DFT results

tetragonal TaAuPtNi (I4̄m2)
functional: DFT-PBEsol
lowest optical-branch frequency at the BZ center (negative for an imaginary mode): 105.1 1/cm
ρ_ab (phonon-limited, 300 K): 36.38 micro-ohm cm
c-axis electron-phonon resistivity at 300 K: 80.60 micro-ohm cm
electron-phonon interaction constant lambda: 0.438
conduction-electron mean free path at 300 K: 4.554 nm

tetragonal Hf₂WNi (P4/mmm)
functional: SevenNet-l3i5 (machine-learned potential)
lowest optical-branch frequency at the BZ center (negative for an imaginary mode): 78.23 1/cm

monoclinic Pb₂Sn₃HgTe₆ (Cm)
functional: DFT-PBEsol
lowest optical-branch frequency at the BZ center (negative for an imaginary mode): 20.94 1/cm

hexagonal NiGaO₃ (P6₃/mmc), (112̄0) in-plane biaxial strain of +0.5%
functional: SevenNet-0 (machine-learned potential)
lowest optical-branch frequency at the BZ center (negative for an imaginary mode): 61.11 1/cm